Calculated properties

Crystal, Symmetry, Theory, Calculated bandgap energy [eV]
Y3NiZn2, Pnma, r2SCAN meta-GGA, 0.00